At the PBE+D3(BJ) level, In incorporated on the W sublattice (site 2 of 2) in trigonal NbW2MoSe8 (space group P3m1, trigonal) (1/8 substitution) shows a density of states within about 0.4 eV of the Fermi level of 0.368 states/eV per atom.

At the PBEsol level, monoclinic WMoC (space group P21/c, monoclinic) shows a density of states within about 0.4 eV of the Fermi level of 0.516 states/eV per atom.

According to PBEsol, ZrZn3 (space group P63/mmc) has a density of states within about 0.4 eV of the Fermi level of 0.395 states/eV per atom.

At the r²SCAN+rVV10 level, Pt incorporated on the Ag sublattice (site 3 of 4) in tetragonal AuAg9In2 (space group P4/mmm, tetragonal) (5.56% Pt doping) (remark: doubtful) shows a density of states within about 0.4 eV of the Fermi level of 0.262 states/eV per atom.

At the r²SCAN level, Bi incorporated on the Si sublattice (site 4 of 5) in monoclinic Si5C3 (space group Pm, monoclinic) (1/20 substitution) shows a density of states within about 0.4 eV of the Fermi level of 0.161 states/eV per atom.

At the PBEsol level, a neutral As-on-Ta antisite defect in orthorhombic TaNbAsP (space group Imm2, orthorhombic) (36-atom supercell) shows a density of states within about 0.4 eV of the Fermi level of 0.327 states/eV per atom.

According to r²SCAN, Au substituting for Pd (site 2 of 3) in Y3Pd4 (space group R-3) (1 in 16) has a density of states within about 0.4 eV of the Fermi level of 0.521 states/eV per atom.

According to BLYP, Ta2SSe3 (space group P3m1) (remark: doubtful) has a density of states within about 0.4 eV of the Fermi level of 0.661 states/eV per atom.

At the RPBE level, orthorhombic HfZrSi4 (space group F222, orthorhombic) shows a density of states within about 0.4 eV of the Fermi level of 0.328 states/eV per atom.

According to r²SCAN, a neutral N vacancy in AlBNAs (space group P1) (36-atom cell) has a density of states within about 0.4 eV of the Fermi level of 0.143 states/eV per atom.

At the PBE level, SnGe (space group F-43m) shows a density of states within about 0.4 eV of the Fermi level of 0.070 states/eV per atom.

According to LDA, P substituting for Se in a sheet of HfSe2 (3.12% P) has a density of states within about 0.4 eV of the Fermi level of 0.196 states/eV per atom.

At the PBE level, Pt2Ge3 (space group Pnma) shows a density of states within about 0.4 eV of the Fermi level of 0.260 states/eV per atom.

At the LDA level, a neutral missing Ga atom in hexagonal LaGa2 (space group P6/mmm, hexagonal) (24-atom supercell) shows a density of states within about 0.4 eV of the Fermi level of 0.625 states/eV per atom.

According to revTPSS, a neutral Nb-on-Ta antisite in Ta2NbC3 (space group P-3m1) (24-atom cell) has a density of states within about 0.4 eV of the Fermi level of 0.319 states/eV per atom.

According to LDA, Ga incorporated on the Ge sublattice in trigonal GeSi3C3Sn (space group P3m1, trigonal) (1/4 substitution) has a density of states within about 0.4 eV of the Fermi level of 0.136 states/eV per atom.